DFT results

According to hybrid DFT (HSE06), Ca4GeN4 (space group P21/c) (-1.5% biaxial strain in the (010) plane) has a theoretical smallest direct gap of 2.501 eV.

At the SevenNet-0 (machine-learned potential) level, trigonal In3GaN3As (space group P3m1, #156) ((11-20)-plane biaxial strain: -1%) (remark: doubtful: it relaxed to a cell whose proportions differ from the given one's by over 8%) shows an energy relative to the unstrained cell of 0.855 meV/atom and a mean in-plane stress, positive in tension of -0.777 GPa.

At the DFT (PBE) level, monoclinic ordered RuGe0.5Si0.5 (space group P21, #4) shows a lattice constant a of 4.807 Å, a lattice constant b of 4.817 Å, a lattice constant c of 4.826 Å, a density of 9.003 g/cm³, a mean distance to the nearest neighbour of 2.428 Å and a β of the conventional cell of 91.06 °.

At the DFT (PBE) level, Fe3CoPt4Ni4 (space group Pmm2) shows a magnetic moment of 1.25 μB/atom.

According to r²SCAN+rVV10, trigonal HfVS4 (space group P-3m1, #164) has a magnetic moment of 0.17 μB/atom.

At the SevenNet-0 (machine-learned potential) level, monoclinic ordered Mg0.375Cd0.5Hg0.125Se (space group Pm, #6) shows a volume of 28.9 Å³/atom.

At the DFT (PBEsol) level, Al3PAs2 (space group P3m1) shows a lattice constant a of 3.967 Å, a lattice constant c of 9.717 Å, a density of 3.282 g/cm³, a mean distance to the nearest neighbour of 2.412 Å, a shortest distance from As to its first shell of neighbours of 2.441 Å and a longest distance from As to its first shell of neighbours of 2.458 Å.

At the DFT (r2SCAN) level, rhombohedral RbBiF4 (space group R-3m, #166) shows a volume of 18.3 Å³/atom.